The ligand transfer O* + PCl3 → O-PCl2* + Cl*, which hands Cl to a top Si atom (originally bonded to 4 O) on amorphous SiO$_2$ with a free OH coverage of 1.4 per nm² (lateral cell area of 1.45 nm²) was studied in ωB97M-V//r2SCAN+rVV10 with a CCSD(T) cluster correction (remark: not checked against measurements; one patch of a glass that a learned potential made; the site is in a strained three-membered ring; the surface is metastable, as it has a lower form), where its barrier height measured from the adsorbed state equals 1.70 eV, its energy of the transition state relative to the isolated reactants equals 1.18 eV, its E$_b$,rev equals 2.79 eV and its overall activation energy, taken as the largest climb from any state to a later one equals 1.70 eV.

Within r2SCAN+rVV10, the reaction GeCl2(g) + Cl* → GeCl3* (insertion in a surface bond) at a surface Si atom on chlorine-covered silicon (110) surface (1.25 nm² slab cell) (remark: not checked against measurements; includes the strain of a crowded layer) is found to have a ΔE‡ (from the adsorbed state) of 1.92 eV, an apparent activation energy (TS relative to the separated reactants) of 1.51 eV, an energy barrier of the reverse step of 1.31 eV and an overall reaction barrier, maximum energy rise from any state to a subsequent state of 1.92 eV.